DFT results

Calculations on 2D In2Se3 (monolayer, structure type α-In2Se3) (uniform polarization reversal at fixed lattice, starting with the fourfold metal below and sixfold above, s is the path length over all atoms) with r2SCAN+rVV10 (remark: not checked against measurements) yield a vacuum-to-vacuum electrostatic potential step (top minus bottom, s = 1.99 Å) of -0.56 V, a vacuum-to-vacuum electrostatic potential step (top minus bottom, s = 2.31 Å) of -0.30 V and a vacuum-to-vacuum electrostatic potential step (top minus bottom, s = 2.55 Å) of 0.00 V.